DFT results

- CaAs2O6 (P-31m): QSGW computed bandgap energy 7.57 eV
- NaRhS2 (P-3m1): DFT (PBEsol) lowest ω_opt(Γ) (< 0 if imaginary) 123.6 cm^-1